{"formula": "beta-Ga2O3", "sg": "C2/m", "case": "K on Ga's site, charge -1, spin 1/2, on the Ga site with 6 O at a mean 2.00 Å, about C1 symmetry, nucleus: Ga with 6 O at 1.94 to 2.08 Å, 4.13 Å from the atom with the most spin", "xc": "HSE06", "remark": "this charge is never the stable one; the isotropic part lacks core polarization", "⁶⁹Ga principal hyperfine coupling constant (smallest in magnitude) [MHz]": -9.27, "middle principal value of A(⁶⁹Ga) by magnitude [MHz]": -12.3, "⁶⁹Ga A-tensor eigenvalue of largest magnitude [MHz]": -12.6}
{"formula": "wurtzite GaN", "sg": "P63mc", "case": "Ca on Ga's site next to Mn on Ga's site, charge 0, spin 3/2, about Cs symmetry, nucleus: Ga with 4 N at 1.93 to 1.95 Å, 3.23 Å from the atom with the most spin, mean of 2 alike", "xc": "HSE06", "remark": "the isotropic part lacks core polarization", "⁶⁹Ga principal hyperfine coupling constant (smallest in magnitude) [MHz]": 17.5, "middle principal value of A(⁶⁹Ga) by magnitude [MHz]": 18.7, "⁶⁹Ga A-tensor eigenvalue of largest magnitude [MHz]": 23.2}